Computed values

rhombohedral NaPtO$_{3}$ (R$\bar{3}$)
functional: r2SCAN
mean Na Bader volume: 8.3 Å^3
mean Pt Bader volume: 12.1 Å^3
mean O Bader volume: 14.1 Å^3

Zr6InSn (P-6m2)
functional: r2SCAN
mean Zr Bader volume: 20.2 Å^3
mean In Bader volume: 27.6 Å^3
mean Sn Bader volume: 29.9 Å^3

KS6TaU (No. 149)
functional: r²SCAN+rVV10
mean K Bader volume: 21.3 Å^3
mean U Bader volume: 17.4 Å^3
mean Ta Bader volume: 11.9 Å^3
mean S Bader volume: 32.3 Å^3

orthorhombic AcAg$_{2}$BS$_{4}$ (I222)
functional: r2SCAN
mean Ag Bader volume: 19.8 Å^3
mean Ac Bader volume: 24.1 Å^3
mean B Bader volume: 3.8 Å^3
mean S Bader volume: 23.4 Å^3

cubic Nb$_{3}$Ga$_{2}$N (P4$_{1}$32)
functional: r2SCAN
mean Nb Bader volume: 14.5 Å^3
mean Ga Bader volume: 16.1 Å^3
mean N Bader volume: 10.1 Å^3

hexagonal Y$_{3}$PtAl$_{5}$ (P$\bar{6}$2m)
functional: r2SCAN
mean Y Bader volume: 16.4 Å^3
mean Pt Bader volume: 35.7 Å^3
mean Al Bader volume: 20.0 Å^3

orthorhombic Mg$_{3}$CuGe$_{2}$ (Pnma)
functional: r2SCAN
mean Mg Bader volume: 7.0 Å^3
mean Cu Bader volume: 20.9 Å^3
mean Ge Bader volume: 35.3 Å^3

tetragonal YFe$_{2}$Co$_{2}$ (I4/mmm)
functional: r2SCAN
mean Y Bader volume: 14.6 Å^3
mean Fe Bader volume: 14.0 Å^3
mean Co Bader volume: 16.4 Å^3

orthorhombic Nb$_{2}$NiS$_{5}$ (Cmcm)
functional: r²SCAN+rVV10
mean Ni Bader volume: 11.2 Å^3
mean Nb Bader volume: 11.8 Å^3
mean S Bader volume: 24.5 Å^3

ScNi6Si6 (P6/mmm)
functional: r2SCAN
mean Sc Bader volume: 10.0 Å^3
mean Ni Bader volume: 11.4 Å^3
mean Si Bader volume: 13.0 Å^3

MgNiFe4O8 (C2/m)
functional: r²SCAN+U
mean Mg Bader volume: 4.4 Å^3
mean Ni Bader volume: 8.4 Å^3
mean Fe Bader volume: 8.4 Å^3
mean O Bader volume: 12.5 Å^3

Cu2CoGaO4 (P-3m1)
functional: r²SCAN+U
mean Cu Bader volume: 13.6 Å^3
mean Co Bader volume: 7.4 Å^3
mean Ga Bader volume: 6.7 Å^3
mean O Bader volume: 10.4 Å^3

tetragonal Mg$_{2}$Rh$_{5}$AgB$_{2}$ (P4/mbm)
functional: r2SCAN
mean Mg Bader volume: 5.6 Å^3
mean Rh Bader volume: 18.5 Å^3
mean Ag Bader volume: 15.5 Å^3
mean B Bader volume: 7.1 Å^3

monoclinic ZnNiGaO$_{4}$ (C2/c)
functional: r²SCAN+U
mean Zn Bader volume: 10.5 Å^3
mean Ni Bader volume: 7.5 Å^3
mean Ga Bader volume: 6.9 Å^3
mean O Bader volume: 11.4 Å^3

trigonal Rb$_{2}$Fe$_{4}$O$_{7}$ (P$\bar{3}$1m)
functional: r²SCAN+U
mean Rb Bader volume: 20.0 Å^3
mean Fe Bader volume: 8.5 Å^3
mean O Bader volume: 13.3 Å^3

monoclinic NaHoP$_{2}$O$_{7}$ (P2$_{1}$/c)
functional: r2SCAN
mean Na Bader volume: 8.9 Å^3
mean Ho Bader volume: 13.4 Å^3
mean P Bader volume: 2.8 Å^3
mean O Bader volume: 16.8 Å^3